## Ag2Te2O7 (Imma, No. 74)
DFT (r2SCAN) results
formation energy: -0.77 eV/atom

## Er3Sb2Se (Immm, No. 71)
DFT (r2SCAN) results
formation energy: -1.56 eV/atom